Simulation summary

YSc$_2$Al$_3$N$_6$ in P2/m by DFT (PBEsol) -> volumetric mass density 4.407 g/cm3, mean distance to the closest neighbouring atom 2.056 angstrom, cell length a 5.481 angstrom, unit-cell parameter b 3.083 angstrom, lattice parameter c 7.668 angstrom, cell angle beta (conventional cell) 90.97 °
Ga$_5$P$_4$Sb in Cm, neutral native gallium interstitial, relative to the pure elements, supercell of 30 atoms by LAK (remark: doubtful: it includes the strain energy of another functional's geometry) -> formation energy E$_f$ 4.42 eV
LaBiO$_2$Se in P2$_1$/m by PBEsol+D3(BJ) -> calculated E$_{gap}$ 2.21 eV
Sn$_2$SbTe$_4$ in Fdd2 by SevenNet-0 (machine-learned potential) -> V/N 36.2 Å³ per atom
PtNi$_2$Ag$_3$O$_6$ in C2/m, neutral nickel-on-silver antisite (site 1 of 2), calculated in a cell of 36 atoms by r2SCAN meta-GGA (remark: doubtful) -> mean outward NN displacement Δr around the defect -0.264 angstrom, maximum change in position of a host atom 0.267 angstrom
alpha-SnS in Pnma, Ca substituting for Sn, 1 in 16 by DFT (PBEsol) -> energy of substitution -2.88 eV
TaNiSi in Pnma, (100)-oriented surface, 12.3-Å-thick slab by HSE06 hybrid DFT -> calculated E$_{gap}$ 0.00 eV
Y$_3$Ni$_2$Si$_2$ in Immm, (010)-oriented surface, 8.1-Å-thick slab by HSE06 hybrid DFT -> work function 3.22 eV
ScPd$_2$Cu in I4/mmm, (100)-oriented surface, 4.0-Å-thick slab by r2SCAN+SOC -> work function 3.97 eV
La$_5$Ga$_2$ in Ibam, (110)-oriented surface, 14.0-Å-thick slab by r2SCAN meta-GGA -> mean distance to the closest neighbouring atom 3.163 angstrom, film thickness measured between the outermost atomic centers 13.44 angstrom, shortest interatomic distance d$_{min}$ 3.053 angstrom
LiNbO3-type magnesium titanate in R3c, (11$\bar{2}$0)-oriented surface, 5.1-Å-thick slab by HISS -> EA 2.53 eV
MgZn$_2$SeTe$_2$ in P3m1, neutral zinc-on-tellurium antisite (next to 3 Mg and 1 Zn), calculated in a cell of 24 atoms by M06 (remark: doubtful) -> calculated largest energy gap near the Fermi level 1.008 eV, calculated energy of the lowest unoccupied state relative to the highest occupied state 1.008 eV
MgLaIr$_2$Ge$_2$ in P$\bar{3}$m1, (10$\bar{1}$0)-oriented surface, 3.7-Å-thick slab by PET-MAD-S 1.6 (machine-learned potential) -> E$_{surf}$ 1.50 J/m^2
KLi$_3$Ta$_4$O$_{12}$ in Im$\bar{3}$, tantalum-site tungsten, 1-in-8 replacement by r2SCAN meta-GGA -> cell length a 7.611 angstrom, avg. dopant–NN distance (6 neighbors) 1.949 angstrom, volume change per atom -0.224 %
Ti$_6$ZnGa in Pm$\bar{3}$ by TM -> density of electronic states g(E) within roughly 0.4 eV on either side of the Fermi level 1.170 states/eV per atom
SrTi$_2$O$_5$ in C2, neutral vacancy on the oxygen sublattice (site 5 of 8), calculated in a cell of 48 atoms by r2SCAN meta-GGA -> calculated largest energy gap near the Fermi level 1.795 eV, calculated energy of the lowest unoccupied state relative to the highest occupied state 0.117 eV
La3Zn8GaIn3 in P-1, middle pair by r2SCAN meta-GGA -> shortest Ga–Ga distance 3.205 angstrom
NbS$_2$H, nanosheet by HSEsol -> calculated largest energy gap near the Fermi level 3.152 eV, calculated energy of the lowest unoccupied state relative to the highest occupied state 3.152 eV
Ti$_6$CO$_2$ in P$\bar{3}$1m by SCAN+rVV10 -> density of electronic states g(E) within roughly 0.4 eV on either side of the Fermi level 0.758 states/eV per atom
Ti4Co7Ge6 in Im-3m, Sb substituting for Ge, 16.7% Sb by r2SCAN-L -> density of electronic states g(E) within roughly 0.4 eV on either side of the Fermi level 0.901 states/eV per atom
HfAgZn in P4/nmm by MS0 -> calculated E$_{gap}$ 0.00 eV
In$_2$PAs in R3m, phosphorus-site sulfur (site 1 of 4), 1-in-12 replacement by r2SCAN meta-GGA -> cell length a 4.268 angstrom, lattice parameter c 83.19 angstrom, avg. dopant–NN distance (4 neighbors) 2.662 angstrom, volume change per atom 0.877 %
HfZrS$_4$, nanosheet by r2SCAN meta-GGA -> EA 5.16 eV
SrMn$_2$C$_2$ in I4/mmm, (100)-oriented surface, 7.1-Å-thick slab by optPBE-vdW -> density of electronic states g(E) within roughly 0.2 eV on either side of the Fermi level 0.769 states/eV per atom, degree of spin polarisation around E$_F$ -32.61 %, maximum local spin moment 2.137 Bohr magnetons
Sc4RuRh2Sn in R-3m, neutral Sc-on-Ru antisite, 32-atom cell by r2SCAN meta-GGA -> density of electronic states g(E) within roughly 0.4 eV on either side of the Fermi level 0.584 states/eV per atom
Mn$_2$AlGaGe$_2$ in Imma by r2SCAN meta-GGA -> volumetric mass density 6.503 g/cm3, mean distance to the closest neighbouring atom 2.513 angstrom, cell length a 5.499 angstrom, unit-cell parameter b 5.504 angstrom, lattice parameter c 11.88 angstrom, average distance from Ga to its 9 nearest neighbors 2.670 angstrom
1T-vanadium diselenide by r2SCAN+D3(BJ) -> density of electronic states g(E) within roughly 0.4 eV on either side of the Fermi level 0.581 states/eV per atom, degree of spin polarisation around E$_F$ 78.24 %, maximum local spin moment 1.300 Bohr magnetons
MnRuNiGa in F$\bar{4}$3m by r2SCAN meta-GGA -> ΔH$_f$ -0.35 eV per atom
In$_5$P$_3$Sb$_2$ in C2, neutral antimony-on-phosphorus antisite (site 1 of 2), calculated in a cell of 30 atoms by DFT (PBEsol) -> calculated energy of the lowest unoccupied state relative to the highest occupied state 0.113 eV
MgRu$_2$Ge$_2$ in I4/mmm by r2SCAN meta-GGA -> ΔH$_f$ -0.25 eV per atom
ZrNb3Al2C2 in P3m1, B substituting for C (next to 3 Nb and 3 Zr), 1 in 8 by r2SCAN meta-GGA (remark: doubtful) -> energy of substitution 0.89 eV
TaNbWMo$_3$ in P2$_1$/m, (100)-oriented surface, 13.5-Å-thick slab by vdW-DF2 (remark: doubtful: it includes the strain energy of another functional's geometry) -> E$_{surf}$ 2.30 J/m^2